crystal	symmetry	theory	result
Mg(SH)Cl	P6_3mc	r2SCAN+rVV10	me* in the ab plane 0.45 mₑ; electron effective mass me* along the c direction 0.42 mₑ
clinopyroxene CaFeGe2O6	-	r2SCAN+U	pressure coefficient of the band gap dE_g/dP -9.8 meV/GPa; theoretical volume deformation potential of the band gap aV 1.04 eV; theoretical derivative of the smallest direct gap with respect to ln V 1.02 eV; slope of ln(magnetic moment) vs. ln(volume) 0.02; bulk modulus (K) 106 GPa